At the HSE06 level, substitutional thallium on the mercury site (Tl(Hg)) in orthorhombic ordered Cd0.75Hg0.25Se (Pmn21, orthorhombic) (1/4 substitution) (remark: doubtful: it includes the strain energy of another functional's geometry) shows a ΔE_sub of 0.7 eV.

According to HSE06, a film with its surfaces parallel to the (10-10) planes of BaCa3Pd (film thickness ~14 Å, plane indexed on the ordered lattice, Sr replacing the outermost Ba atoms) has a calculated VBM–CBM gap of 0.0 eV.

According to LDA, a film with its surfaces parallel to the (11-20) planes of MgCN2 (thickness ~8 Å, Cd replacing the outermost Mg atoms) has an IP of 5.4 eV.

At the MACE-MPA-0 (machine-learned potential) level, rhombohedral LaZnPS(11-20) surface (R-3m, rhombohedral) (10.8 Å slab) shows a specific surface energy of 0.6 J/m².

At the GW (G0W0 from r2SCAN) level, tetragonal NaLiTe(100) surface (P4/nmm, tetragonal) (13.4 Å slab) shows a calculated direct gap Eg,dir of 3.870 eV.

At the HSE06 level, monoclinic Pt4CuSn(100) surface (C2/m, monoclinic) (4.4 Å slab) (remark: doubtful) shows a D(E) averaged from about 0.2 eV below to about 0.2 eV above EF of 0.719 states/eV per atom.

At the PBEsol level, a neutral O vacancy in CuCo2O4 (Fd-3m) (28-atom cell) shows a D(E) averaged from about 0.4 eV below to about 0.4 eV above EF of 0.870 states/eV per atom, a spin polarisation in the vicinity of the Fermi level of -30.17 %, a total magnetic moment per cell of 3.678 μB and a maximum site-projected spin moment of 0.327 μB.

At the r2SCAN+rVV10 level, the (10-10) surface of Nb2IrCo3 (P63/mmc) (8.2 Å film) shows a D(E) averaged from about 0.2 eV below to about 0.2 eV above EF of 1.182 states/eV per atom.